First-principles data

Within LDA, a sheet of ZrS2 (two layers, turned 180°, S over a deeper S) (remark: doubtful) is found to have an ionization energy of 6.47 eV.

Within PBE, CsKNa$_{2}$Au$_{4}$ [Pmmm] (superlattice, 1/1 stacking) is found to have a bulk modulus of 18 GPa.

HgAlGaS4 [P2] (2 + 2 superlattice) was studied in PBEsol, where its mean electron effective mass equals 0.21 m_e.

Within r2SCAN, Co$_{4}$Mn$_{2}$TiSb [P4/mmm] (superlattice, 1/1 stacking) (remark: doubtful) is found to have a calculated band gap of 0.00 eV.

Within HSEsol, a sheet of BiSbSe$_{2}$Te (bilayer, parallel stacking, Se over Te) is found to have a calculated band gap of 0.88 eV.

Within LDA, TiMoSiGe [P3m1] (superlattice, 1/1 stacking) is found to have a density of states within about 0.4 eV of the Fermi level of 0.657 states/eV per atom.

Within PBEsol, ZrTiCl$_{2}$F$_{2}$ [P-3m1] (superlattice, 2/2 stacking) (remark: doubtful) is found to have a net magnetic moment of 0.28 μB/atom.

Within PBEsol, ordered Mg$_{0.5}$Zn$_{0.5}$Se [Pmc2$_{1}$] (superlattice, 3/3 stacking) is found to have a mean distance from Mg to its 4 nearest neighbours of 2.561 Å.

Within LDA, TiClF [P6$_{3}$/mmc] (remark: doubtful) is found to have a net magnetic moment of 0.25 μB/atom.

A sheet of TiSe$_{2}$ (titanium(IV) selenide) was studied in HSE06, where its calculated smallest direct gap equals 1.698 eV.

NaLiAl$_{2}$S$_{4}$ [P3m1] (superlattice, 1/1 stacking) was studied in SevenNet-l3i5 (machine-learned potential), where its elastic constant C44 equals 9.84 GPa.

Within PBE, Cd2Pb2SSeTe2 [#1] ((2,2) superlattice) is found to have a formation energy of -0.41 eV/atom.

Within PBE, a sheet of WS$_{2}$ (tungsten(IV) sulfide) (180°-twisted bilayer with S in the hollow position) is found to have an ionization energy of 5.13 eV.

Within PBE, ordered Ta$_{0.5}$Nb$_{0.5}$Re [C2/m] is found to have a density of states within about 0.4 eV of the Fermi level of 0.575 states/eV per atom.

Within PBEsol, PbSiSnGe [Pm] (superlattice, 2/2 stacking) is found to have a volume of 28.9 Å³/atom.

A sheet of CdCl$_{2}$ (cadmium dichloride) (bilayer, parallel stacking, Cl over Cd) was studied in r2SCAN, where its electron affinity equals 3.90 eV.

Within LDA, a sheet of SrPbPI (double layer, interlayer rotation 180°, Pb at the P top site) is found to have a calculated band gap of 0.00 eV.

Within PBEsol, RuPtNi$_{2}$Si$_{4}$ [Pm] is found to have a calculated band gap of 0.00 eV.

wurtzite aluminium arsenide was studied in PBE, where its hole mass (harmonic mean over directions) equals 0.274 m_e.

A sheet of GeBiSbTe4 (two layers, parallel, Te over Te) was studied in LDA (remark: doubtful), where its ionization energy equals 5.44 eV.

CsAgO [Cmcm] was studied in PBEsol (remark: doubtful), where its mean electron effective mass equals 1.05 m_e.

Fe2Pt4CuNi [P4/mmm] (1 + 1 superlattice) was studied in PBEsol (remark: not the ground state), where its net magnetic moment equals 1.09 μB/atom.

Pd$_{2}$PbGe [Pmn2$_{1}$] was studied in LAK, where its calculated band gap equals 0.00 eV.

Within MS2, Ta$_{2}$HfNbV$_{2}$C$_{4}$ [Pc] (superlattice, 2/2 stacking) is found to have a density of states within about 0.4 eV of the Fermi level of 0.304 states/eV per atom.